Ag3InF8 (P1) | r2SCAN | per-atom electron population of the occupied F(2p) states 5.6 | VBM-referenced center of mass of the occupied F 2p partial DOS -3.58 eV
Ta5W4Pt (P4/mmm) | r2SCAN | per-atom electron population of the occupied Ta(5d) states 3.9 | centroid of the occupied Ta 5d PDOS (E_F = 0) -2.53 eV | per-atom electron population of the occupied W(5d) states 5.0 | centroid of the occupied W 5d PDOS (E_F = 0) -2.23 eV | per-atom electron population of the occupied Pt(5d) states 8.8 | centroid of the occupied Pt 5d PDOS (E_F = 0) -4.57 eV
h-ZrRuAs | r2SCAN | per-atom electron population of the occupied Zr(4d) states 3.1 | centroid of the occupied Zr 4d PDOS (E_F = 0) -2.96 eV | per-atom electron population of the occupied Ru(4d) states 7.3 | centroid of the occupied Ru 4d PDOS (E_F = 0) -2.64 eV | per-atom electron population of the occupied As(4s) states 1.4 | centroid of the occupied As 4s PDOS (E_F = 0) -12.60 eV
Tl3Cr2USe6 (C2/m) | r²SCAN+rVV10 | per-atom electron population of the occupied U(5f) states 3.0 | centroid of the occupied U 5f PDOS (E_F = 0) -0.83 eV | per-atom electron population of the occupied Se(4p) states 4.5 | centroid of the occupied Se 4p PDOS (E_F = 0) -3.33 eV